DFT results

| Formula | System | Functional | Remark | Activation energy for long-range migration out of the deepest trap site, charge +1 [eV] |
|---|---|---|---|---|
| H_i in amorphous InGaZnO4 generated with a cooling rate of 270 K/ps | mean across samples | HSE06 hybrid DFT | a learned potential made the glass; the activation energy is too high, to judge by measurements | 1.38 |